At the DD-RSH-CAM level, interstitial Li in FeSi-type RuSi (space group P213) shows a nearest-neighbor Li-Si distance (charge state +1) of 2.03 Å and a nearest-neighbor Li-Si distance (charge state 0) of 2.04 Å.